Simulation summary

CuAlHf₂O₆ in R3, under 8 GPa pressure by DFT (r2SCAN) → cell parameter a 5.229 Å, mass per unit volume 8.566 g cm⁻³, avg. NN distance r_NN 1.941 Å, avg. NN distance at the Hf site (6 neighbors) 2.084 Å
nickel metasilicate in R-3, ε_[0001] = -0.75%, uniaxial by hybrid DFT (HSE06) → cell parameter a 4.709 Å, unit cell dimension c 13.52 Å, mass per unit volume 5.172 g cm⁻³, avg. NN distance r_NN 1.806 Å, shortest Si–neighbor distance in the first coordination shell 1.758 Å, distance from silicon to the furthest atom in its first coordination sphere 1.816 Å
calcium pyrotantalate in Cmcm, under 20 GPa pressure by DFT (r2SCAN) → cell parameter a 3.803 Å, unit-cell parameter b 25.50 Å, unit cell dimension c 5.399 Å, mass per unit volume 7.030 g cm⁻³, avg. NN distance r_NN 1.970 Å, mean radius of the first coordination shell around the calcium site 2.536 Å
SnSi5C6 in P-4m2 by DFT (r2SCAN) → cell parameter a 3.154 Å, unit cell dimension c 13.47 Å, mass per unit volume 4.103 g cm⁻³, avg. NN distance r_NN 1.917 Å
In₄NP₃ in P3m1 by DFT (r2SCAN) → cell parameter a 4.020 Å, unit cell dimension c 13.19 Å, mass per unit volume 5.093 g cm⁻³, avg. NN distance r_NN 2.406 Å
Ga5P2As2Sb in R3m, at 3 GPa by DFT (r2SCAN) → cell parameter a 3.960 Å, unit cell dimension c 48.63 Å, mass per unit volume 5.146 g cm⁻³, avg. NN distance r_NN 2.390 Å, shortest Ga–neighbor distance in the first coordination shell 2.322 Å, distance from gallium to the furthest atom in its first coordination sphere 2.605 Å
MnFe₇N₂ in I4/mmm by DFT (r2SCAN) (remark: not the ground state; doubtful: two programs disagree under PBEsol) → cell parameter a 5.341 Å, avg. NN distance r_NN 2.057 Å
rhombohedral LaAlO3 in R-3c by DFT (r2SCAN) → cell parameter a 5.364 Å, unit cell dimension c 13.10 Å, mass per unit volume 6.529 g cm⁻³, avg. NN distance r_NN 2.025 Å, shortest O–neighbor distance in the first coordination shell 1.901 Å, distance from oxygen to the furthest atom in its first coordination sphere 1.901 Å [observed: a = 3.78 Å (perovskite), density = 6.51 g/cm³ (rhombohedral perovskite)]
K₂GeBr₄ in C2/m, biaxially strained by -1% in the (001) plane by DFT (r2SCAN) → cell parameter a 13.32 Å, unit-cell parameter b 4.199 Å, unit cell dimension c 8.904 Å, mass per unit volume 3.530 g cm⁻³, avg. NN distance r_NN 2.957 Å, shortest Ge–neighbor distance in the first coordination shell 2.802 Å
Ra2SrSe3 in Immm by DFT (PBEsol) → cell parameter a 4.623 Å, unit-cell parameter b 6.603 Å, unit cell dimension c 13.97 Å, mass per unit volume 6.049 g cm⁻³, avg. NN distance r_NN 3.225 Å, average distance from Se to its 6 nearest neighbors 3.290 Å
Ag₂CdSiSSe₃ in Cm by hybrid DFT (HSE06) → cell parameter a 8.105 Å, unit-cell parameter b 8.212 Å, unit cell dimension c 7.223 Å, mass per unit volume 5.188 g cm⁻³, avg. NN distance r_NN 2.356 Å, ∠(a, c) of the conventional cell 123.7 °
BaGaPO in P3m1 by DFT (r2SCAN) → cell parameter a 4.027 Å, unit cell dimension c 6.203 Å, mass per unit volume 4.841 g cm⁻³, avg. NN distance r_NN 2.182 Å